Formula, Case, Theory, Remark, Total Bader charge of the atoms that came from the gas (at the transition state) [e], Total Bader charge of the atoms that came from the gas (with the products adsorbed) [e]
β-Si3N4(0001) with 6.0 NH2 and 6.0 NH per nm², "etch step (*N)2(*NH)Si(OH) + H2O(g) → (*N)2Si(OH)2···*NH2 (H2O adding across the Si-N back bond (to *NH), with a neighbouring group of the surface as the proton's relay), 1.50 nm² cell", r2SCAN+rVV10, charges from the smooth valence density, -0.28, -0.35
low-cristobalite SiO₂(101) carrying 4.9 single silanol (≡Si–OH) sites per nm², "etch step (*O)2SiF2 + CH3F(g) → (*O)SiF3 + *OCH3 (CH3F breaking the Si-O back bond; once the site has reacted with 1 HF), 1.63 nm² cell", r2SCAN+rVV10, charges from the smooth valence density, -0.10, -0.23